First-principles data

| crystal | space group | system | theory | strain normal to the (0001) plane [%] |
|---|---|---|---|---|
| HfZrSnS₆ | P3m1 | +1% biaxial strain in the (0001) plane | PBE+D3(BJ) | -0.518 |